In-Ga-Zn oxide (amorphous, 2:3:1 metal atomic ratio), O atom (neighbours Ga at 1.80 Å (which has 5 O), In at 2.04 Å (6 O), Zn at 2.13 Å (6 O)), defect-free, melt-quenched sample 1, broadened by 1 eV, energy scale aligned to the experimental peak of ZnO; LAK with a full core hole on r2SCAN geometries (remark: not checked against measurements; a learned potential made the glass); peak cross-section of the O K-edge absorption (1st of 4 peaks): 0.99 Mb; peak cross-section of the O K-edge absorption (2nd of 4 peaks): 0.77 Mb; peak cross-section of the O K-edge absorption (3rd of 4 peaks): 0.65 Mb; peak cross-section of the O K-edge absorption (4th of 4 peaks): 0.41 Mb
amorphous Ga-Zn oxide (Ga:Zn = 1:2), O atom (neighbours Ga at 1.86 Å (which has 4 O), Ga at 2.01 Å (5 O), Zn at 2.07 Å (4 O), Zn at 2.37 Å (4 O)), defect-free, quenched sample 3, 1 eV broadening, energy scale calibrated to ZnO's measured peak; LAK with a full core hole on r2SCAN geometries (remark: not checked against measurements; a learned potential made the glass); peak cross-section of the O K-edge absorption (1st of 2 peaks): 1.32 Mb; peak cross-section of the O K-edge absorption (2nd of 2 peaks): 0.58 Mb
amorphous oxide of Ga and Zn in the atomic ratio 1:5, O atom (of a hydroxyl; neighbours Zn at 1.94 Å (which has 4 O), Zn at 2.01 Å (4 O), Zn at 2.10 Å (4 O); H at 0.994 Å; 0.99 Å from the defect) at interstitial H (charge +1; as a hydroxyl; nearest metals Zn at 2.5 Å, Ga at 2.5 Å, Zn at 2.5 Å, Zn at 2.6 Å and Zn at 2.7 Å), smeared by 1 eV, energy axis anchored to the peak position measured for ZnO; r2SCAN with a full core hole (remark: not checked against measurements; a learned potential made the glass); peak cross-section of the O K-edge absorption (1st of 3 peaks): 0.84 Mb; peak cross-section of the O K-edge absorption (2nd of 3 peaks): 1.41 Mb; peak cross-section of the O K-edge absorption (3rd of 3 peaks): 0.44 Mb
amorphous oxide of Ga and Zn in the atomic ratio 2:1, O atom (neighbours Ga at 1.82 Å (which has 4 O), Ga at 1.83 Å (4 O), Zn at 2.03 Å (4 O)), defect-free, melt-quenched sample 3, broadened by 1 eV, energy scale aligned to the experimental peak of ZnO; r2SCAN with a full core hole (remark: not checked against measurements; a learned potential made the glass); peak cross-section of the O K-edge absorption (1st of 4 peaks): 1.00 Mb; peak cross-section of the O K-edge absorption (2nd of 4 peaks): 0.97 Mb; peak cross-section of the O K-edge absorption (3rd of 4 peaks): 0.65 Mb; peak cross-section of the O K-edge absorption (4th of 4 peaks): 0.43 Mb
amorphous In-Ga-Zn oxide (In:Ga:Zn = 1:1:4), O atom (neighbours Ga at 1.87 Å (which has 4 O), Zn at 2.00 Å (4 O), Zn at 2.07 Å (4 O), Zn at 2.15 Å (4 O); 3.15 Å from the defect) at an O vacancy (charge +2; the missing O was bonded to 1 In, 1 Ga and 2 Zn; nearest metals Zn at 2.6 Å, In at 2.6 Å, Ga at 2.7 Å, Zn at 2.8 Å and Ga at 3.2 Å), 1 eV broadening, energy scale calibrated to ZnO's measured peak; LAK with a full core hole on r2SCAN geometries (remark: not checked against measurements; a learned potential made the glass); peak cross-section of the O K-edge absorption (1st of 3 peaks): 1.21 Mb; peak cross-section of the O K-edge absorption (2nd of 3 peaks): 0.95 Mb; peak cross-section of the O K-edge absorption (3rd of 3 peaks): 0.42 Mb
In-Ga-Zn oxide (amorphous, 1:3:6 metal atomic ratio), O atom (neighbours Ga at 1.82 Å (which has 4 O), Zn at 2.00 Å (5 O), Zn at 2.01 Å (4 O), Zn at 2.41 Å (5 O)), defect-free, melt-quenched sample 8, broadened by 1 eV, energy scale aligned to the experimental peak of ZnO; r2SCAN with a full core hole (remark: not checked against measurements; a learned potential made the glass); peak cross-section of the O K-edge absorption (1st of 4 peaks): 1.05 Mb; peak cross-section of the O K-edge absorption (2nd of 4 peaks): 0.94 Mb; peak cross-section of the O K-edge absorption (3rd of 4 peaks): 0.46 Mb; peak cross-section of the O K-edge absorption (4th of 4 peaks): 0.43 Mb
amorphous InGaZnO4 (cooled at 270 K/ps), O atom (neighbours Zn at 1.92 Å (which has 4 O), Zn at 2.08 Å (4 O), In at 2.16 Å (5 O), In at 2.28 Å (5 O); 3.24 Å from the defect) at an O vacancy (charge +2; the missing O was bonded to 1 In, 1 Ga and 1 Zn; nearest metals In at 2.6 Å, Zn at 2.7 Å, Zn at 2.8 Å, Ga at 2.9 Å and In at 3.1 Å), 1 eV broadening, energy scale calibrated to ZnO's measured peak; r2SCAN with half a core hole (remark: not checked against measurements; a learned potential made the glass; includes a lasting rearrangement of the glass); peak cross-section of the O K-edge absorption (1st of 4 peaks): 1.04 Mb; peak cross-section of the O K-edge absorption (2nd of 4 peaks): 1.02 Mb; peak cross-section of the O K-edge absorption (3rd of 4 peaks): 0.57 Mb; peak cross-section of the O K-edge absorption (4th of 4 peaks): 0.46 Mb
amorphous In-Ga-Zn oxide (In:Ga:Zn = 1:4:1), O atom (neighbours Ga at 1.95 Å (which has 5 O), Ga at 2.10 Å (5 O), In at 2.14 Å (5 O), In at 2.17 Å (6 O); 2.45 Å from the defect) at an O vacancy (charge 0; the missing O was bonded to 1 In, 2 Ga and 1 Zn; nearest metals Ga at 1.5 Å, Zn at 1.7 Å, Ga at 2.3 Å, In at 2.3 Å and Ga at 3.5 Å), 1 eV broadening, energy scale calibrated to ZnO's measured peak; r2SCAN with a full core hole (remark: not checked against measurements; a learned potential made the glass); peak cross-section of the O K-edge absorption (1st of 4 peaks): 1.16 Mb; peak cross-section of the O K-edge absorption (2nd of 4 peaks): 0.64 Mb; peak cross-section of the O K-edge absorption (3rd of 4 peaks): 0.77 Mb; peak cross-section of the O K-edge absorption (4th of 4 peaks): 0.46 Mb